Simulation summary

With SCAN+rVV10, we obtain for the point defect Fe_{Ta} in ordered BaTa0.5Nb0.5O3 (No. 225) (1/4 substitution) a spin polarization near the Fermi level of -22.38 % and a maximum spin magnetic moment on a single atom of 3.627 μ_B.